Calculated properties

compound, space group, case, theory, result
rubidium yttrium titanium oxide RbYTi2O6, "P4/mmm, tetragonal", "element: O, temperature: 1200, vacancies: 2", "PET-MAD corrected by r2SCAN, by classical dynamics", "log10 O self-diffusivity (or upper limit) in MD simulations with a DFT-corrected force field at T = 1200 K and 2% O-site vacancy concentration -6.88 cm²/s; log₁₀ σ_O (ionic, 1200 K, 2% of O sites vacant, value or upper limit) -1.29 log₁₀ of S/cm"
magnesium zinc oxide Mg14ZnO15, "I4/m, tetragonal", -, r²SCAN, V/N 9.3 Å3/atom